Calculated properties

## β-YF$_{3}$, point defect C$_{\mathrm{Y}}$, at the chemical-potential limit giving the lowest formation energy, Δμ(C) = 0 eV, Δμ(Y) = -10.45 eV (elemental references)
r²SCAN with HSE06 band edges results
remark: not checked against measurements
formation energy with Fermi level at valence band top (charge +1): 0.74 eV
formation energy with Fermi level at valence band top (charge 0): 5.84 eV
formation energy with Fermi level at valence band top (charge -1): 10.44 eV
formation energy with Fermi level at valence band top (charge -2): 16.47 eV
formation energy with Fermi level in mid gap: 5.32 eV

## amorphous In-Ga-Zn oxide (In:Ga:Zn = 3:2:1), Ga atom (bonded to 4 O at 1.81 to 1.89 Å), defect-free, quenched sample 8
HSE06 on r²SCAN geometries results
remark: such values missed their lab check; a learned potential made the glass
quadrupole coupling C_Q of ⁷¹Ga: 15.0 MHz

## Ti diffusion in Mo (bulk)
RPBE results
remark: the same calculation in r2SCAN missed its lab check
migration barrier of the pair of substitutional Ti and a vacancy on Mo sites: 1.32 eV

## β-Si$_{3}$N$_{4}$(10$\bar{1}$0) with respective NH$_{2}$ and NH surface densities of 4.5 and 4.5 nm⁻², reaction N-H* + WF6 → N-WF5* + HF (first ligand exchange), cell area 1.32 nm²
r²SCAN+rVV10 results
remark: other bonds change too
zero-point correction to the activation barrier (from the adsorbed state): -0.14 eV
zero-point correction to the transition-state energy (relative to the separated reactants): -0.08 eV
zero-point correction to the reaction energy (from the separated reactants to the separated products): -0.08 eV

## In-Ga-Zn oxide (amorphous, 1:3:6 metal atomic ratio), O atom (bonded to 1 In, 1 Ga and 2 Zn; 3.97 Å from the defect) at interstitial H (charge -1; as H on metal; nearest metals Zn at 1.6 Å, Zn at 1.8 Å, Zn at 2.6 Å, Ga at 2.9 Å and Ga at 3.4 Å)
r2SCAN results
remark: not checked against measurements; a learned potential made the glass; usually not the lowest form at this charge; includes a lasting rearrangement of the glass; without the cell's charged background, about 0.2 eV higher per unit of positive charge; with the core hole its sign may differ
initial-state O 1s binding-energy shift (relative to its element's mean in the defect-free film): 0.36 eV
initial-state O 1s binding-energy shift (relative to the same atom without the defect): -0.05 eV

## HCOOH(ad) → COOH(ad) + H(ad) on EtCp/Ir(111) (EtCp precoverage 1.2 × 10¹⁴ cm⁻²), supercell area of 1.61 nm²
harmonic transition-state theory on r²SCAN+rVV10//rev-vdW-DF2 results
remark: the same calculation in rev-vdW-DF2 missed its lab check on clean surfaces' barriers
log10 of the forward rate constant in s⁻¹ (200 °C): 6.0
log10 of the forward rate constant in s⁻¹ (300 °C): 7.0
log10 of the forward rate constant in s⁻¹ (400 °C): 7.7
log10 of the backward rate constant in s⁻¹ (300 °C, per site at unit coverages): -1.1

## SiO2 on GaN(1-100), Si atom (bonded to 3 O at 1.54 to 1.59 Å; 3.0 Å from the defect's centre; 2.0 Å into the amorphous SiO2 from the interface) at an N vacancy (charge +3; 0.6 Å into the GaN from the interface) in a stack
HSE06 results
remark: one small model of the interface; includes a wider rearrangement of the stack; atoms move off their sites
intrinsic-atomic-orbital (IAO) charge of Si (ground state): 1.87 e

## β-Ga$_{2}$O$_{3}$, point defect O$_{\mathrm{i}}$, spin magnetic moments of 1 and 0 μB in charge states -1 and -2, respectively, metastable in charge state -2
DD-r²SCAN results
remark: one charge is never the lowest (negative U); one vibration describes it poorly; the host also self-traps holes; from an extrapolated curve; such barriers missed their lab check, and real ones can be far lower
classical capture barrier from the configuration-coordinate curves (hole capture at charge -2): 0.85 eV

## bare InP(110), C atom (bonded to H, O and 2 C) of intact adsorbed iPrOH, coverage 0.68 per nm²
r²SCAN on r²SCAN+rVV10 geometries results
Bader charge of C (ground state): 0.47 e
Bader charge of C (with the core hole, counting its charge): -0.61 e
adsorbate's gain of Bader electrons with the core hole (which overstates the charge transfer): 0.15

## a single Cu adatom on two layers of pseudomorphic Ag on Pt(111)
PBEsol results
remark: the same calculation in r2SCAN+rVV10 missed its lab check on metal adatoms; the added element's arrangement is assumed
adsorption energy from the free atom (negative if bound): -2.804 eV

## sinoite (Si$_{2}$N$_{2}$O), (O$_{\mathrm{N}}$ + B$_{\mathrm{Si}}$) complex, charge -1, spin 1/2, about C1 symmetry, nucleus: Si with 1 O at 1.65 Å and 3 N at 1.69 to 1.75 Å, 3.07 Å from the atom with the most spin
PBEsol on HSE06 geometries results
remark: this charge is never the stable one; the isotropic part lacks core polarization
isotropic ²⁹Si hyperfine coupling a: -195 MHz
axial ²⁹Si hyperfine coupling b (A∥ = a + 2b): -5.96 MHz

## amorphous In-Zn oxide (In:Zn = 1:3), O atom (bonded to 1 In and 3 Zn; 3.14 Å from the defect) at an O vacancy with one H 2.4 Å away (charge -1; as H on metal; the missing O was bonded to 1 In and 3 Zn; the metals nearest to the vacant site are In at 1.7 Å, Zn at 1.8 Å, Zn at 2.0 Å, Zn at 2.3 Å and In at 3.3 Å)
LAK on r²SCAN geometries results
remark: such values missed their lab check; a learned potential made the glass; it may ionize in a larger cell; metals trap two of the electrons, and in HSE06 such forms are almost never as stable as charge +1
quadrupole coupling C_Q of ¹⁷O: -2.13 MHz